compound & symmetry & method & theoretical least direct gap [eV] \\
\hline
Y2FeCrO6 & P21/c & DFT-HSE06 & 3.08 \\